First-principles data

Crystal & Symmetry & System & Theory & Result \\
\hline
SrAl2Br8 & P2/c & - & r2SCAN+rVV10 & E above hull 0.0 meV per atom; cohesive energy per atom 3.53 eV atom⁻¹; ρ 3.64 g/cc \\
Ba$_3$NaO$_6$Ta & R$\bar{3}$c, rhombohedral & Ti$_{\mathrm{Ta}}$ & r2SCAN with HSE06 band edges & zero-phonon energy for electron capture at a centre of charge 0 3.74 eV; reorganization energy for electron capture by the q = 0 defect 1.02 eV; mean phonon energy E$_{ph}$ for capture of an electron by the 0 charge state 51 meV; lower bound on the HR factor for electron capture at charge 0 19.8; classical barrier height E$_b$ for radiationless electron capture at defect charge 0 1.82 eV; photoluminescence peak energy for radiative recombination of a conduction-band electron with the defect in charge state 0 2.72 eV \\
SSe$_5$Sr$_6$(010) slab & C2/m, monoclinic & terminated by Sr$_2$Se$_2$ over Sr$_2$SeS & r2SCAN+rVV10 & surface formation energy 0.9 J/m^2 \\
AlInO$_4$Zn & Cmcm, orthorhombic & Sc$_{\mathrm{Zn}}$, in the growth that favours it most & r2SCAN with HSE06 band edges & defect formation energy ΔH$_D$,q (q = +1, E$_F$ = E$_V$) -1.83 eV; defect formation energy ΔH$_D$,q (q = 0, E$_F$ = E$_V$) 1.47 eV \\
N$_2$OZr$_2$ & P1, triclinic & S$_{\mathrm{N}}$, site 1a at 0.49 0.8 0.52 & HSE06 hybrid DFT & trap level E$_t$ − E$_v$ (+1/0) 2.64 eV; trap depth E$_c$ − E$_t$ (+1/0) 0.01 eV \\
BaGa$_3$Sr(170) slab & Cmcm, orthorhombic & terminated by Ga over Ga and BaGa & r2SCAN meta-GGA & half the trace of the surface stress tensor (tensile positive) 0.2 N/m \\
GeO$_4$Sr$_2$ & P2$_1$/c, monoclinic & self-localized hole & r2SCAN meta-GGA & stabilisation energy of the self-trapped state 1.14 eV; trap level above the valence band edge 2.65 eV; energy cost of the lattice distortion 1.51 eV \\
AgGaTe$_3$Zn & Cm, monoclinic & H$_{\mathrm{i}}$, in the growth that favours it most & r2SCAN+rVV10 with HSE06 band edges & defect formation energy ΔH$_D$,q (q = +1, E$_F$ = E$_V$) 1.31 eV; defect formation energy ΔH$_D$,q (q = -1, E$_F$ = E$_V$) 2.30 eV \\